First-principles data

At the rev-vdW-DF2 level, the reaction Mo(PhEt)* + O* → Mo(cyclo[C(CHCH3)CHCHCHCHCH])* + OH* on Mo(110) (PhEt: ethylbenzene) (remark: this method puts whole depositions too far uphill) shows a surface reaction energy ΔE, each adsorbate in its own cell of 0.59 eV.